r²SCAN run on SrNiIrCu [R3m] finished: interband ε2 (0.5 eV) = 62, interband ε2 (0.75 eV) = 28, interband ε2 (1 eV) = 17, interband ε2 (1.25 eV) = 17, interband ε2 (1.5 eV) = 19, interband ε2 (2 eV) = 21
r²SCAN run on V4Mo3Ir [P4/mmm] finished: interband ε2 (0.5 eV) = 110, interband ε2 (0.75 eV) = 70, interband ε2 (1 eV) = 55, interband ε2 (1.25 eV) = 44, interband ε2 (1.5 eV) = 35, interband ε2 (2 eV) = 31
r²SCAN run on NiPt2Zn3 [P4/mmm] finished: interband ε2 (0.5 eV) = 39, interband ε2 (0.75 eV) = 33, interband ε2 (1 eV) = 20, interband ε2 (1.25 eV) = 18, interband ε2 (1.5 eV) = 18, interband ε2 (2 eV) = 14
r²SCAN run on Ba5Al5Sn [P-6m2] finished: interband ε2 (0.5 eV) = 16, interband ε2 (0.75 eV) = 17, interband ε2 (1 eV) = 28, interband ε2 (1.25 eV) = 26, interband ε2 (1.5 eV) = 18, interband ε2 (2 eV) = 19
r²SCAN run on PtCuZn6 [R-3m] finished: interband ε2 (3 eV) = 13, interband ε2 (5 eV) = 5.6
r²SCAN run on AgHf8Pd3 [P4/mmm] finished: interband ε2 (0.5 eV) = 41, interband ε2 (0.75 eV) = 36, interband ε2 (1 eV) = 30, interband ε2 (1.25 eV) = 27, interband ε2 (1.5 eV) = 24, interband ε2 (2 eV) = 25
r²SCAN run on GaLa2Si2 [C2/m] finished: interband ε2 (3 eV) = 14, interband ε2 (5 eV) = 8.6
r²SCAN run on La5PdAg4 [P4/mmm] finished: interband ε2 (0.5 eV) = 45, interband ε2 (0.75 eV) = 25, interband ε2 (1 eV) = 19, interband ε2 (1.25 eV) = 15, interband ε2 (1.5 eV) = 14, interband ε2 (2 eV) = 11
r²SCAN run on Cu2PdZn2 [Immm] finished: interband ε2 (3 eV) = 9.2, interband ε2 (5 eV) = 6.6
r²SCAN run on FeNi3 [P4/mmm] finished: interband ε2 (3 eV) = 12, interband ε2 (5 eV) = 4.8
r²SCAN run on IrMn3Zr2 [R-3m] finished: interband ε2 (0.5 eV) = 52, interband ε2 (0.75 eV) = 35, interband ε2 (1 eV) = 30, interband ε2 (1.25 eV) = 27, interband ε2 (1.5 eV) = 28, interband ε2 (2 eV) = 27
r²SCAN run on Nb2O9ScSr3 [P-3m1] finished: interband ε2 (0.5 eV) = 0.50, interband ε2 (0.75 eV) = 0.12, interband ε2 (1 eV) = 0.05, interband ε2 (1.25 eV) = 0.22, interband ε2 (1.5 eV) = 0.74, interband ε2 (2 eV) = 0.28